Formula, Symmetry, Functional, Remark, Result
ZnSiN2, R-3m, PET-OMat-S (machine-learned potential), -, C44 24.12 GPa; polycrystalline Poisson's ratio ν (Hill average) 0.342; polycrystalline longitudinal elastic wave velocity v_l 7.520 km s⁻¹; v_t (polycrystal) 3.684 km s⁻¹; θ_D from elastic constants 596.9 K
IrScMgGe, #216, PBEsol, -, C44 87.43 GPa; polycrystalline Poisson's ratio ν (Hill average) 0.391
Al4Ti2Sc, #139, PET-MAD-S 1.6 (machine-learned potential), -, C44 66.49 GPa; polycrystalline Poisson's ratio ν (Hill average) 0.223; polycrystalline longitudinal elastic wave velocity v_l 7.165 km s⁻¹; v_t (polycrystal) 4.278 km s⁻¹; θ_D from elastic constants 542.8 K
TaB4, #194, PET-OMAD-S (machine-learned potential), -, C44 128.8 GPa; polycrystalline Poisson's ratio ν (Hill average) 0.236; polycrystalline longitudinal elastic wave velocity v_l 7.143 km s⁻¹; v_t (polycrystal) 4.200 km s⁻¹; θ_D from elastic constants 676.8 K
half-Heusler IrTiAs, -, PBEsol, -, C44 81.67 GPa; polycrystalline Poisson's ratio ν (Hill average) 0.341; polycrystalline longitudinal elastic wave velocity v_l 5.163 km s⁻¹; v_t (polycrystal) 2.536 km s⁻¹; θ_D from elastic constants 330.4 K
MgCdZnSe3, R3m, PET-OMAD-S (machine-learned potential), -, C44 13.90 GPa; polycrystalline Poisson's ratio ν (Hill average) 0.354; polycrystalline longitudinal elastic wave velocity v_l 3.947 km s⁻¹; v_t (polycrystal) 1.874 km s⁻¹; θ_D from elastic constants 213.2 K
BiCaBaBr, #166, PET-MAD-S 1.6 (machine-learned potential), -, C44 18.98 GPa; polycrystalline Poisson's ratio ν (Hill average) 0.284; polycrystalline longitudinal elastic wave velocity v_l 3.045 km s⁻¹; v_t (polycrystal) 1.672 km s⁻¹; θ_D from elastic constants 162.5 K
BeLiAs, #186, PET-MAD-S 1.6 (machine-learned potential), -, C44 64.89 GPa; polycrystalline Poisson's ratio ν (Hill average) 0.140; polycrystalline longitudinal elastic wave velocity v_l 6.397 km s⁻¹; v_t (polycrystal) 4.138 km s⁻¹; θ_D from elastic constants 569.4 K
Y2ScInN4, P4/mmm, MACE-MPA-0 (machine-learned potential), -, C44 118.4 GPa; polycrystalline Poisson's ratio ν (Hill average) 0.204; polycrystalline longitudinal elastic wave velocity v_l 7.244 km s⁻¹; v_t (polycrystal) 4.419 km s⁻¹; θ_D from elastic constants 608.9 K
Zn3Hg2STe4, #160, Stillinger-Weber (force field), -, C44 18.28 GPa; polycrystalline Poisson's ratio ν (Hill average) 0.350; polycrystalline longitudinal elastic wave velocity v_l 3.351 km s⁻¹; v_t (polycrystal) 1.609 km s⁻¹; θ_D from elastic constants 176.8 K
SrSiTeO6, P-6c2, MACE-MPA-0 (machine-learned potential), -, C44 28.97 GPa; polycrystalline Poisson's ratio ν (Hill average) 0.298; polycrystalline longitudinal elastic wave velocity v_l 6.146 km s⁻¹; v_t (polycrystal) 3.298 km s⁻¹; θ_D from elastic constants 462.0 K
Mo2CGe, #160, SevenNet-0 (machine-learned potential), -, C44 46.81 GPa; polycrystalline Poisson's ratio ν (Hill average) 0.373; polycrystalline longitudinal elastic wave velocity v_l 5.395 km s⁻¹; v_t (polycrystal) 2.430 km s⁻¹; θ_D from elastic constants 343.7 K
InHfSc2C, #123, PET-OMAD-S (machine-learned potential), -, C44 76.03 GPa; polycrystalline Poisson's ratio ν (Hill average) 0.198; polycrystalline longitudinal elastic wave velocity v_l 5.569 km s⁻¹; v_t (polycrystal) 3.417 km s⁻¹; θ_D from elastic constants 428.2 K
AlIn5Sb4As2, #156, PBEsol, -, C44 18.15 GPa; polycrystalline Poisson's ratio ν (Hill average) 0.303; Vickers hardness (empirical model) 3.215 GPa; polycrystalline longitudinal elastic wave velocity v_l 3.722 km s⁻¹; v_t (polycrystal) 1.978 km s⁻¹; θ_D from elastic constants 208.4 K
HgAsP, #156, PET-OMAD-S (machine-learned potential), -, C44 9.25 GPa; polycrystalline Poisson's ratio ν (Hill average) 0.224
AlTiBiLaO6, #146, MACE-MPA-0 (machine-learned potential), -, C44 59.34 GPa; polycrystalline Poisson's ratio ν (Hill average) 0.350; polycrystalline longitudinal elastic wave velocity v_l 5.531 km s⁻¹; v_t (polycrystal) 2.659 km s⁻¹; θ_D from elastic constants 389.3 K
TlIrNbLi, #216, BLYP, -, C44 39.66 GPa; polycrystalline Poisson's ratio ν (Hill average) 0.384; polycrystalline longitudinal elastic wave velocity v_l 3.858 km s⁻¹; v_t (polycrystal) 1.672 km s⁻¹; θ_D from elastic constants 217.1 K
CaLiP, #129, PET-MAD-S 1.6 (machine-learned potential), -, C44 45.59 GPa; polycrystalline Poisson's ratio ν (Hill average) 0.202; polycrystalline longitudinal elastic wave velocity v_l 6.628 km s⁻¹; v_t (polycrystal) 4.050 km s⁻¹; θ_D from elastic constants 497.1 K
Y2GeBr2, #166, LDA, -, C44 11.95 GPa; polycrystalline Poisson's ratio ν (Hill average) 0.275
SrRhSi6, P4/mmm, PET-MAD-S 1.6 (machine-learned potential), -, C44 55.01 GPa; polycrystalline Poisson's ratio ν (Hill average) 0.299; polycrystalline longitudinal elastic wave velocity v_l 6.082 km s⁻¹; v_t (polycrystal) 3.253 km s⁻¹; θ_D from elastic constants 420.0 K
Zn2Au2LuMg, #164, PET-OMat-S (machine-learned potential), -, C44 27.48 GPa; polycrystalline Poisson's ratio ν (Hill average) 0.329; polycrystalline longitudinal elastic wave velocity v_l 3.417 km s⁻¹; v_t (polycrystal) 1.725 km s⁻¹; θ_D from elastic constants 216.7 K
HgInAt4, I-4, PET-MAD-S 1.6 (machine-learned potential), doubtful: it relaxed to a cell whose proportions differ from the given one's by over 8%, C44 5.47 GPa; polycrystalline Poisson's ratio ν (Hill average) 0.388; polycrystalline longitudinal elastic wave velocity v_l 1.332 km s⁻¹; v_t (polycrystal) 0.570 km s⁻¹; θ_D from elastic constants 53.89 K
Hg4ZnS4Te, #82, MACE-MPA-0 (machine-learned potential), -, C44 21.42 GPa; polycrystalline Poisson's ratio ν (Hill average) 0.349; polycrystalline longitudinal elastic wave velocity v_l 2.967 km s⁻¹; v_t (polycrystal) 1.430 km s⁻¹; θ_D from elastic constants 159.2 K
SnCo4Mn3, #139, PET-OMat-S (machine-learned potential), -, C44 115.5 GPa; polycrystalline Poisson's ratio ν (Hill average) 0.300; polycrystalline longitudinal elastic wave velocity v_l 5.970 km s⁻¹; v_t (polycrystal) 3.190 km s⁻¹; θ_D from elastic constants 458.5 K
TaCoIr2, I-4m2, MACE-MPA-0 (machine-learned potential), -, C44 176.0 GPa; polycrystalline Poisson's ratio ν (Hill average) 0.278; polycrystalline longitudinal elastic wave velocity v_l 5.083 km s⁻¹; v_t (polycrystal) 2.817 km s⁻¹; θ_D from elastic constants 384.9 K
In2Cu3ScO6, #164, PET-MAD-S 1.6 (machine-learned potential), -, C44 20.51 GPa; polycrystalline Poisson's ratio ν (Hill average) 0.363; polycrystalline longitudinal elastic wave velocity v_l 5.783 km s⁻¹; v_t (polycrystal) 2.679 km s⁻¹; θ_D from elastic constants 378.9 K
CsCO3, #167, HISS, -, C44 4.84 GPa; polycrystalline Poisson's ratio ν (Hill average) 0.364; polycrystalline longitudinal elastic wave velocity v_l 2.533 km s⁻¹; v_t (polycrystal) 1.172 km s⁻¹; θ_D from elastic constants 136.8 K
In2SbSe, #123, PET-OMAD-S (machine-learned potential), -, C44 18.49 GPa; polycrystalline Poisson's ratio ν (Hill average) 0.302; polycrystalline longitudinal elastic wave velocity v_l 3.569 km s⁻¹; v_t (polycrystal) 1.901 km s⁻¹; θ_D from elastic constants 214.1 K
Mo5Ge2Si3, P4/mmm, PET-OMAD-S (machine-learned potential), -, C44 65.32 GPa; polycrystalline Poisson's ratio ν (Hill average) 0.401; polycrystalline longitudinal elastic wave velocity v_l 5.634 km s⁻¹; v_t (polycrystal) 2.286 km s⁻¹; θ_D from elastic constants 319.1 K
Sn2Co2LaB, #123, PET-OMat-S (machine-learned potential), -, C44 46.20 GPa; polycrystalline Poisson's ratio ν (Hill average) 0.308; polycrystalline longitudinal elastic wave velocity v_l 4.534 km s⁻¹; v_t (polycrystal) 2.389 km s⁻¹; θ_D from elastic constants 305.5 K
InNb2, #139, PET-OMat-S (machine-learned potential), -, C44 73.85 GPa; polycrystalline Poisson's ratio ν (Hill average) 0.295; polycrystalline longitudinal elastic wave velocity v_l 4.926 km s⁻¹; v_t (polycrystal) 2.657 km s⁻¹; θ_D from elastic constants 327.4 K
chalcopyrite ZnGeSb2, -, PET-OMAD-S (machine-learned potential), -, C44 32.48 GPa; polycrystalline Poisson's ratio ν (Hill average) 0.285; polycrystalline longitudinal elastic wave velocity v_l 3.823 km s⁻¹; v_t (polycrystal) 2.096 km s⁻¹; θ_D from elastic constants 228.8 K